DFT results

r2SCAN+rVV10 predicts that a film of AlN (11-20) [P6_3mc] on TaON (100) [P2_1/c] has a work of separation of 3.38 J/m^2, a closest atomic contact across the interface of 1.71 Å and an interface dipole potential step ΔV of -1.97 eV. r2SCAN+rVV10 with HSE06 band edges predicts that NaCl (110) [Fm-3m] with a BaSiN2 (010) [Cmce] overlayer has a hole barrier from BaSiN2 into NaCl of 3.92 eV and an electron barrier from NaCl into BaSiN2 of 1.37 eV.